{"compound": "gas-phase ion-pair formation e⁻ + GeEtCl → GeEt⁺ + Cl⁻ + e⁻", "method": "ωB97M-V//ωB97X-D3(BJ)", "remark": "not checked against measurements", "thermodynamic threshold (T = 0 K) [eV]": 7.34}
{"compound": "wurtzite BeO", "space_group": "P63mc", "system": "F migration by the interstitial mechanism, path: the lowest for long-range travel within one plane, charge -1", "method": "DFT-r2SCAN", "remark": "a rival form or path lies close; not checked against measurements", "lowest principal value of the migration dipole tensor, P_saddle − ⟨P_ground⟩ with the ground state averaged over its orientations (positive when it dilates the lattice) [eV]": -3.7, "second-largest eigenvalue of the migration dipole tensor P_sad − ⟨Pgs⟩, ground state averaged over its orientations, positive sign for dilation [eV]": -2.3, "largest principal value of the saddle-point elastic dipole tensor relative to the orientationally averaged ground-state dipole tensor (positive for lattice expansion) [eV]": 13.1}